DFT results

PBEsol gives GdInO3 [P-3m1] (2:2 superlattice) an energy of formation of -2.52 eV per atom.

PBEsol predicts that Y2CrFeIn [Pmmm] (1:1 superlattice) has a calculated band gap of 0.00 eV.

PBEsol gives W3Pb [Pm-3n] an energy of formation of 0.75 eV per atom.

PBEsol predicts that Pt2NiGa [I4/mmm] has an elastic constant C13 of 198.4 GPa, an elastic constant C33 of 282.6 GPa, an elastic constant C44 of 95.06 GPa, a largest spin moment on one atom of 0.306 μB, a Poisson's ratio (Hill average) of 0.355 and a longitudinal speed of sound in a polycrystal of 4.562 km/s.

r2SCAN+D3(BJ) gives Bi4TeSeS [R-3m] (2:2 superlattice) a volume of 31.2 Å³ per atom.

r2SCAN predicts that TiTcNiAl [F-43m] has a density of 7.156 g/cm³, a mean distance to the nearest neighbour of 2.593 Å, a lattice constant a of 5.989 Å and a mean distance from Ni to its 8 nearest neighbours of 2.593 Å.

r2SCAN predicts that Sc2VPO8 [P2/c] (2:2 superlattice) has an energy of formation of -3.19 eV per atom.

PBEsol+SOC gives Co2GaGe [Fm-3m] a density of states within about 0.4 eV of the Fermi level of 0.544 states/eV per atom, a largest spin moment on one atom of 0.614 μB and a largest orbital moment on one atom, in size of 0.026 μB.